First-principles data

With DFT-r2SCAN, we obtain for cubic ordered Al₀.₁₂₅In₀.₁₂₅Ga₀.₇₅Sb (F-43m, #216) a heat of formation of -0.2 eV per atom.
With DFT (LDA), we obtain for Zr-site Ta (Ta_{Zr}) in monoclinic ZrMoTe₄ (P2₁/m, #11) (x_Ta = 25%) an average DOS within approximately ±0.4 eV of the Fermi level of 0.458 states/eV per atom.
Calculations on orthorhombic ordered Hf₀.₅Ti₀.₅GeSi (F222, #22) with DFT-PBEsol yield a θD from the mean sound velocity of 480.2 K.
Calculations on a neutral vacancy on the N sublattice (V_{N}) in tetragonal Ge₂SiN₄ (I-42d, #122) (supercell of 28 atoms) with PBEsol+D3 (remark: doubtful: the moment doesn't fit the electron count, so bands are partly filled on this k-mesh) yield a net magnetic moment of the simulation cell (spin only) of 0.810 μ_B and a largest on-site spin moment of 0.119 μ_B.
Calculations on the (11-20) facet of trigonal ordered HgSe₀.₅Te₀.₅ (P3m1, #156) (thickness t = 4.4 Å) with PET-OMat-S (machine-learned potential) yield a surface energy γ of 0.0 J/m^2.
With PBE0@PBE, we obtain for the (010) surface of Ga5P2As2Sb (Cm) (8.0 Å film) a VBM depth below vacuum of 5.7 eV.
With DFT-PBEsol, we obtain for the (100) facet of orthorhombic ordered Hf₀.₅Zr₀.₅O₂ (Pmmn, #59) (thickness t = 3.6 Å) an EA of 2.5 eV.
With DFT (LDA), we obtain for In3NAs2 (P3m1) an average DOS within approximately ±0.2 eV of the Fermi level of 0.130 states/eV per atom.